Simulation summary

Compound & Space group & Theory & Volume per atom [A^3/atom] \\
\hline
FeIrZn$_{4}$ & C2/m, no. 12 & PET-OMat-S (machine-learned potential) & 14 \\
ZrTaPt$_{8}$ & Cmmm, no. 65 & DFT-HSE06 & 16 \\